Simulation summary

[DFT-r2SCAN] LaZn5 in #191: elastic constant (C11) = 117 GPa, elastic constant (C12) = 67.9 GPa, elastic constant (C13) = 51.6 GPa, elastic constant (C33) = 158 GPa, elastic constant (C44) = 59.6 GPa